Crystal & Space group & Theory & Result \\
\hline
Hf$_6$ZnSb$_2$ & P$\bar{6}$2m & r2SCAN & Hf 5d partial density of states at the Fermi level per eV per Hf atom 0.51; Zn 3d partial density of states at the Fermi level per eV per Zn atom 0.022; Sb 5s partial density of states at the Fermi level per eV per Sb atom 0.004; Sb 5p partial density of states at the Fermi level per eV per Sb atom 0.053 \\
ordered AgGa$_{0.5}$Al$_{1.5}$ & P6$_3$/mmc & r2SCAN & Ag 4d partial density of states at the Fermi level per eV per Ag atom 0.047; Ga 4s partial density of states at the Fermi level per eV per Ga atom 0.10; Ga 4p partial density of states at the Fermi level per eV per Ga atom 0.19; Al 3p partial density of states at the Fermi level per eV per Al atom 0.22 \\
Rb3Cu2InF9 & C2/m & r²SCAN+U & Cu 3d partial density of states at the Fermi level per eV per Cu atom 0.37; In 5s partial density of states at the Fermi level per eV per In atom 0.006; In 5p partial density of states at the Fermi level per eV per In atom 0.002; F 2p partial density of states at the Fermi level per eV per F atom 0.008 \\
V$_4$Rh$_2$Pt$_3$ & C2/m & r2SCAN & V 3d partial density of states at the Fermi level per eV per V atom 1.10; Rh 4d partial density of states at the Fermi level per eV per Rh atom 0.44; Pt 5d partial density of states at the Fermi level per eV per Pt atom 0.30 \\
TbRh2Ge2 & I4/mmm & r2SCAN & Tb 5d partial density of states at the Fermi level per eV per Tb atom 0.73; Rh 4d partial density of states at the Fermi level per eV per Rh atom 0.50; Ge 4s partial density of states at the Fermi level per eV per Ge atom 0.024; Ge 4p partial density of states at the Fermi level per eV per Ge atom 0.26 \\
MgVCo$_2$ & P4/mmm & r2SCAN & V 3d partial density of states at the Fermi level per eV per V atom 0.35; Co 3d partial density of states at the Fermi level per eV per Co atom 0.30 \\
SrPd$_2$SiP & I4mm & r2SCAN & Sr 4d partial density of states at the Fermi level per eV per Sr atom 0.32; Pd 4d partial density of states at the Fermi level per eV per Pd atom 0.34; Si 3p partial density of states at the Fermi level per eV per Si atom 0.46; P 3p partial density of states at the Fermi level per eV per P atom 0.28 \\
Y$_3$BiSe & Pnma & r²SCAN+rVV10 & Y 4d partial density of states at the Fermi level per eV per Y atom 0.67; Bi 6s partial density of states at the Fermi level per eV per Bi atom 0.014; Bi 6p partial density of states at the Fermi level per eV per Bi atom 0.065; Se 4p partial density of states at the Fermi level per eV per Se atom 0.060 \\